Computed values

| crystal | symmetry | system | method | surface energy [J/m²] |
|---|---|---|---|---|
| AlAcO₃ | Pm3̄m | (211) slab | r²SCAN+rVV10 | 1.8 |